Calculated properties

Q: What does HSE06 give for a Si dangling bond bonded to three C atoms near the interface between nitrided SiO₂ and the polar faces of 4H-SiC (0.7 Å into the 4H-SiC from interface 1, the Si face, (0001), of 4H-SiC against nitrided SiO2, total charge 0, reaction: Si-H + H2O → Si-OH + H2) (remark: one path at one site in one model; not checked against measurements)?
A: The energy of the initial state relative to the neutral passivated site alone and H2O in the gas is 0.52 eV, the energy of the transition state relative to the neutral passivated site alone and H2O in the gas is 1.81 eV and the energy of the final state relative to the neutral passivated site alone and H2O in the gas is -0.71 eV.

Task: estimate the r²SCAN+rVV10 result for a Si dangling bond back-bonded to three O atoms near the Si(001)/SiO₂ interface, model 2 (2.6 Å into the amorphous SiO2 from interface 1, total charge 0, reaction: Si-H + H2O → Si-OH + H2) (remark: one path at one site in one model; not checked against measurements).
Answer: energy of the initial state relative to the neutral passivated site alone and H2O in the gas -0.46 eV and energy of the transition state relative to the neutral passivated site alone and H2O in the gas 1.32 eV